{"compound": "thortveitite (Sc2Si2O7)", "space_group": "C2/m", "system": "+1% biaxial strain in the (001) plane", "method": "PET-OMat-S+D3(BJ) (machine-learned potential)", "E(ε) − E(0) [meV atom⁻¹]": 1.644, "mean biaxial stress (tension positive) [GPa]": 2.232}
{"compound": "ordered GaTe0.25Se0.75", "space_group": "P3m1", "system": "+2.25% uniaxial strain along [11-20], other dimensions held", "method": "rVV10", "E(ε) − E(0) [meV atom⁻¹]": 3.108, "σ (uniaxial, tension positive) [GPa]": 1.590}